Computed values

PBEsol on HSE06 geometries run on 4H-SiC, N_C-C_Si complex, 4H polytype, charge 0, spin 1/2, on the hexagonal site of C and the quasi-cubic site of Si, about Cs symmetry, nucleus: Si with 4 C at 1.88 to 1.91 Å, 2.66 Å from the atom with the most spin (remark: the isotropic part lacks core polarization) finished: isotropic ²⁹Si hyperfine coupling a = -48.7 MHz, axial ²⁹Si hyperfine coupling b (A∥ = a + 2b) = -3.45 MHz